Calculated properties

Crystal; Space group; Case; Theory; Remark; Result
beta-silicon nitride; -; nitrogen–silicon divacancy, charge +1, spin 1, on the N site with 3 Si at a mean 1.73 Å, about C1 symmetry, nucleus: N with 3 Si at 1.73 to 1.75 Å, 2.61 Å from the atom with the most spin; r2SCAN on HSE06 geometries; -; "CQ(¹⁴N) -1.80 MHz; spin-up minus spin-down electron count in the atom's Voronoi cell 0.099 electrons"
non-crystalline SiO2 carrying 4.1 OH per nm² of surface; -; "Cl atom (in Cl2Si; bonded to Si; one of 2 alike) of the adsorbed product of the step O-H* + O-SiCl3* → (O)2SiCl2* + HCl (earlier: SiCl4 binds at O-H and loses Cl as HCl), at a coverage of 0.69/nm²"; HSE06 ΔSCF on r2SCAN+rVV10 geometries; "its lab check passed, but had no case like this; one small patch, and a learned potential made the glass; the surface is metastable, as it has a lower form; the product may have lower forms"; Cl 2p3/2 core-level binding energy (CLBE, from the surface's pre-adsorption vacuum level, aligned to one measured peak) 206.16 eV
reaction 3 Al(CH3CH(CH2)CH3)3(g) + Ir(CH2CHCH2)(CO)3(g) → IrAl3(s) + 9 CH3C(CH2)CH3(g) + 3/2 C2H2(g) + 3 CO(g) + 11/2 H2(g); -; -; ωB97M(2) with measured sublimation enthalpies and rev-vdW-DF2's formation energy of the solid; the same calculation in ωB97M-V missed its lab check; 298 K reaction enthalpy 8.45 eV
elementary step AlCl3* + CuCl* → AlCl4* + Cu* on Al-terminated θ-CuAl2(001); -; -; harmonic transition-state theory on optB88-vdW//rev-vdW-DF2; "the same calculation in rev-vdW-DF2 missed its lab check on barriers; the surface itself rearranges"; "log10 k_fwd (s⁻¹ per site, unit coverages) at 200 °C 6.5; log10 k_fwd (s⁻¹ per site, unit coverages) at 300 °C 7.5; log10 k_fwd (s⁻¹ per site, unit coverages) at 400 °C 8.3; log10 of the reverse rate coefficient in s⁻¹ per surface site at 300 °C, for unit coverages of the reacting species 8.5"
Al interstitial in a-W2C; -; inserted into the largest voids, then relaxed, average over sites; PBEsol on r2SCAN geometries; "not checked against measurements; a learned potential made the glass; the glass settled further at some sites"; incorporation energy with respect to bulk Al 0.17 eV
cubic Y2O3; Ia-3; B on O's site; r2SCAN with HSE06 band edges; the host's gap may be too narrow; "(-1/0) acceptor level above the valence band 4.42 eV; (-1/0) acceptor level below the conduction band 1.23 eV"
InGaZnO4 (IGZO); P2/m; Si at the Ga position paired with the O vacancy, Ga and Zn ordered in rows, charge +1, C1 but nearly Cs symmetry, local vibrational mode: the 2nd highest of 4, mainly a stretch of O-Si; HSE06 at r2SCAN's lattice; its lab check passed, but had no case like this; ν_harm 880 cm-1
neutral B atom interacting with a neutral Ge atom in vacuum; -; lowest-energy electronic solution found; scalar-relativistic r2SCAN; -; "E_HOMO at R = 0.35 Å -2.88 eV; E_HOMO at R = 0.4 Å -3.90 eV; E_HOMO at R = 0.45 Å -6.34 eV; E_HOMO at R = 0.5 Å -7.67 eV; E_HOMO at R = 0.6 Å -7.72 eV; E_HOMO at R = 0.7 Å -7.65 eV"
rutile tin dioxide; -; Ru at the Sn position; r2SCAN with HSE06 band edges; -; "highest thermodynamically stable charge state 2 e; q_min (lowest stable charge state) 0.00 e"
bare monoclinic-phase ZrO2 (-111) substrate; -; "surface Zr atom (bonded to 6 O and H, and to N of the adsorbate; 1.3 Å below the adsorbate-free surface's top heavy atom) beside the adsorbed product of the step SiMe3(NMe2) → SiMe3* + NMe2*, at a coverage of 0.75/nm²"; r2SCAN ΔSCF on r2SCAN+rVV10 geometries; "its lab check passed, but had no case like this; its calibration, in a metal, may not carry over; the product may have lower forms; less sure for a transition metal in a compound"; Zr 3d5/2 core-level binding energy (CLBE, from the surface's pre-adsorption vacuum level, aligned to one measured peak) 186.57 eV
Σ99 (771)[1-10] symmetric tilt grain boundary in rock-salt TiN; -; -; r2SCAN + Landauer transport; "this method missed its lab check on pure metals' clean boundaries; a lower structure may exist; may not be converged"; "area-specific resistance 0.496 fΩ m²; average reflection probability R 38.6 %; Landauer conductance per unit cross-sectional area 0.7769 ×10¹⁵ S/m²"
a-In–Ga–Zn–O with cation ratio In:Ga:Zn = 2:1:2; -; "O atom (neighbours Ga at 2.00 Å (which has 5 O), In at 2.15 Å (4 O), In at 2.28 Å (6 O), In at 2.41 Å (6 O); 3.18 Å from the defect) at an O vacancy (charge +1; the missing O was bonded to 2 In and 1 Ga; nearest metals In at 1.7 Å, In at 2.1 Å, Ga at 2.1 Å, Ga at 3.2 Å and Zn at 3.4 Å)"; r2SCAN meta-GGA; "a learned potential made the glass; it may ionize in a larger cell; this form is never the stable one in HSE06"; "s-projected atomic spin population (PAW sphere) 0.006 electrons; p contribution to the atom's net spin in its projector augmented-wave (PAW) sphere 0.062 electrons"
the reaction SiI3CH2CHCH2* → CH2CHCH2* + SiI3* on Ni-terminated δ-Ni2Si(100) (axes b < a < c); -; -; harmonic transition-state theory on optB88-vdW//rev-vdW-DF2; "the same calculation in rev-vdW-DF2 missed its lab check on barriers; only an estimate, as no saddle converged"; "log10(kf/s⁻¹) at 200 °C 8.7; log10(kf/s⁻¹) at 300 °C 9.6; log10(kf/s⁻¹) at 400 °C 10.2; log10 of the reverse rate coefficient in s⁻¹ per surface site at 300 °C, for unit coverages of the reacting species -1.0; log₁₀ of the surface reaction probability per collision from the gas phase at 300 °C 0.0"
amorphous HfO2 with 6.7 OH per nm²; -; "surface Hf atom (bonded to 6 O, and to O of the adsorbate; 3.2 Å below the adsorbate-free surface's top heavy atom) beside intact adsorbed SiMe3(OEt), coverage 0.84 per nm²"; HSE06 ΔSCF on r2SCAN+rVV10 geometries; "its lab check passed, but had no case like this; one small patch, and a learned potential made the glass; less sure for a transition metal in a compound"; ΔEB(Hf 4f7/2) relative to the substrate line 0.35 eV
a-In–Ga–Zn–O with cation ratio In:Ga:Zn = 3:1:1; -; O atom (neighbours Ga at 1.84 Å (which has 4 O), In at 2.08 Å (5 O), In at 2.16 Å (6 O)), non-defective cell, melt-quench realization 4, spectrum broadened by 1 eV, photon energies calibrated using the experimental ZnO peak; r2SCAN with a full core hole; "such values missed their lab check; a learned potential made the glass"; "photon energy at which the O K-edge absorption cross section first reaches 0.25 Mb 531.67 eV; intensity-weighted mean energy of the O K-edge absorption (528–548 eV) 538.39 eV; oxygen K-edge absorption peak energy (1st of 2 peaks) 533.4 eV; O K-edge photoabsorption peak location (no. 2 of 2) 538.8 eV"
atomic P adsorbed on Si-terminated TaSi2(10-12); -; -; optB88-vdW//rev-vdW-DF2; the same calculation in rev-vdW-DF2 missed its lab check; formation energy relative to PH3(g) and H2(g) -1.37 eV
Al2Ti; Cmmm; Ti interstitial, in the setting with a < b; r2SCAN meta-GGA; -; "point-defect relaxation volume from a 216-site supercell calculation 28.1 Å3; shortest defect–Al distance 2.44 Å"
monoclinic (P21/c) ZrO2 with Sc on 3.12% of the cation sites and F on 1.56% of the anion sites; -; stress-free, one quasi-random Zr31ScO63F cell; HSE06 hybrid DFT; -; "one third of the trace of the static dielectric tensor at fixed strain 19.0; minimum principal value of the static relative permittivity tensor at fixed strain 16.1; intermediate principal low-frequency dielectric constant at constant strain, ionic plus electronic 19.7; highest principal static relative permittivity at constant strain 21.2"
a-Ga2O3; -; "O atom (neighbours Ga at 1.90 Å (which has 5 O), Ga at 1.97 Å (3 O), Ga at 2.17 Å (5 O); 3.02 Å from the defect) at interstitial H (charge -1; as H on metal; nearest metals Ga at 1.5 Å, Ga at 2.3 Å, Ga at 3.0 Å, Ga at 3.4 Å and Ga at 3.5 Å)"; HSE06 on r2SCAN geometries; "such values missed their lab check; a learned potential made the glass; usually not the lowest form at this charge; includes a lasting rearrangement of the glass"; "¹⁷O QCC (C_Q) 3.90 MHz; quadrupolar asymmetry 0.53"
amorphous In-Ga-Zn oxide (In:Ga:Zn = 2:1:1); -; "In atom (bonded to 6 O; 3.88 Å from the defect) at interstitial H (charge -1; as a hydroxyl; nearest metals Zn at 2.5 Å, Zn at 2.6 Å, Ga at 2.7 Å, In at 2.8 Å and Ga at 3.0 Å)"; LAK on r2SCAN geometries; "such values missed their lab check, which had only other elements; a learned potential made the glass; the structure isn't a minimum in HSE06; metals trap two of the electrons, and in HSE06 such forms are almost never as stable as charge +1; includes a lasting rearrangement of the glass"; C_Q(¹¹⁵In) -317 MHz
Cu(111) (clean surface); -; "reaction [C2F3O2]* + Ru(tmm)(CO)3 → [C2F3O2]Ru(tmm)(CO)2* + CO (Ru(tmm)(CO)3 = tricarbonyl(trimethylenemethane)ruthenium) at a full inhibitor layer of CF3COOH (bound by CF3COOH → C2O2F3* + ½ H2; 6.1 per nm²), 1.48 nm² supercell, gas pressure 10 Pa"; transition-state theory on rev-vdW-DF2//r2SCAN+rVV10; "not checked against measurements; a higher saddle may lie on the way; a spectator ligand has slipped on or left its metal; with estimated vibrations"; "Ea(from adsorbed state, 250 °C) in the Arrhenius rate law 2.74 eV; log k (base 10, k in s⁻¹) for the surface reaction from the adsorbed state at 250 °C -13.4; log10 kr (reverse reaction, kr in s⁻¹) at 250 °C 9.5; log10 of the reactive sticking coefficient at 250 °C -29.6"
non-crystalline Al2O3 with 7.2 surface OH groups per square nanometer; -; "reaction C2H5S* + H2 → EtSH + H* at a full inhibitor layer of ethanethiol (bound by EtSH + OH* → C2H5S* + H2O; 4.5 per nm²), 1.11 nm² supercell, gas pressure 10 Pa"; transition-state theory on HSE06-D3(BJ)//r2SCAN+rVV10; "r2SCAN+rVV10 missed its lab check on layers' densities and losses; one patch of a glass that a learned potential made; the slab has a lower form"; "Ea,des of the gaseous product at 250 °C (Arrhenius) 0.70 eV; log10(k_des/s⁻¹) of the gaseous product at 250 °C 9.9"
W(001)/orthorhombic Hf0.5Zr0.5O2/W(001) stack with 6.0 extra O atoms per nm²; -; "Zr atom (bonded to 7 O at 2.08 to 2.25 Å and 1 H at 2.38 Å; bonded to the added H; 2.7 Å into the orthorhombic Hf0.5Zr0.5O2 from the electrode's outer plane that the polarization points towards) at interstitial H (0.4 Å outside the electrode's outer plane that the polarization points towards) in a stack"; LAK ΔSCF on r2SCAN geometries; "atoms' shifts narrowly missed their lab check; one small model of the interface; the stack has a lower, rebuilt form; without the defect, a final state screened by an electron from the metal, up to 1 eV under the poorly screened one; a final state screened by an electron from the metal, up to 1 eV under the poorly screened one"; Zr 3d core-level shift relative to the same atom in the defect-free structure 0.30 eV
the reaction H2* + F* → HF* + H* on Si-terminated PtSi(011) (axes b < a < c); -; -; r2SCAN+rVV10//rev-vdW-DF2; the same calculation in rev-vdW-DF2 missed its lab check; reaction barrier referenced to the separately adsorbed reactants 1.66 eV